Simulation summary

GdScO3 (space group No. 11), (001) slab, thickness t = 12.0 Å
functional: rigid-ion Morse (force field)
surface energy: 0.92 J/m2

HfZr2B6 (space group No. 191), Ta_Zr, 1 in every 12 substituted
functional: TM
density of states N(E) averaged over approximately EF ± 0.4 eV: 0.119 states/eV per atom

MgRuGa, (110)-oriented film, ≈14-Å-thick layer
functional: HSE06
E_vac − EF: 4.18 eV

Sr2CuO3 (space group No. 71), Ag_Sr, 1 in every 10 substituted
functional: PBEsol
ΔE_sub: 5.67 eV